W substituting for Y in Y2Si2O7 in P21/m (1 in 8) was studied in DFT-r2SCAN, where its theoretical HOMO-LUMO gap equals 2.343 eV.
A Ge-for-As substitution (GeAs) in ordered In0.5Ga0.5As0.5Sb0.5 in I212121 (12.5% Ge) was studied in DFT-PBEsol, where its theoretical HOMO-LUMO gap equals 0.000 eV.
Within WC, a Sn-for-Sb substitution (SnSb) (site 2 of 2) in ordered In0.75Ga0.25P0.5Sb0.5 in P1 (1 in 8) is found to have a theoretical HOMO-LUMO gap of 0.000 eV.
Pb3SnS4 in R-3m was studied in DFT-PBEsol, where its theoretical HOMO-LUMO gap equals 0.061 eV.
Within LAK, Pb substituting for Ga (site 2 of 2) in GaAlB2N4 in P3m1 (25% Pb) is found to have a theoretical HOMO-LUMO gap of 0.000 eV.
Within optB88-vdW, a Li-for-vanadium substitution (Li_V) in zircon-type bismuth vanadate (1 in 6) is found to have a theoretical HOMO-LUMO gap of 0.981 eV.
Within DFT-HSE06, Ge substituting for Ga (site 1 of 4) in Ga4Al3As6Sb in R3m (1 in 12) is found to have a theoretical HOMO-LUMO gap of 0.000 eV.
A neutral As vacancy defect (VAs) (site 2 of 3) in Ga3AlNAs3 in Pmm2 (32-atom cell) was studied in DFT-r2SCAN, where its theoretical HOMO-LUMO gap equals 0.000 eV.
A Bi-for-Te substitution (BiTe) (site 2 of 2) in ordered GaTe0.25Se0.625S0.125 in P1 (1 in 4) was studied in r2SCAN+D3(BJ) (remark: doubtful: the moment doesn't fit the electron count, so bands are partly filled on this k-mesh), where its theoretical HOMO-LUMO gap equals 0.000 eV.
Within rev-vdW-DF2, V substituting for Sn in 1T-SnSe2 in P-3m1 (25% V) (remark: doubtful: the moment doesn't fit the electron count, so bands are partly filled on this k-mesh) is found to have a theoretical HOMO-LUMO gap of 0.000 eV.
Within DFT-PBEsol, CdHg2STe2 in Imm2 is found to have a theoretical HOMO-LUMO gap of 0.026 eV.
Within DFT-HSE06, a K-for-Sr substitution (KSr) in åkermanite-type Sr2CuSi2O7 (1 in 8) is found to have a theoretical HOMO-LUMO gap of 0.637 eV, a net spin magnetisation per cell of 5 Bohr magnetons and a maximum site-projected spin moment of 0.885 Bohr magnetons.